PBEsol predicts that the (11-20) surface of Cs2NaMnH6 (P-3m1) (9.3 Å film) has a largest atomic spin magnetic moment of 1.787 μB.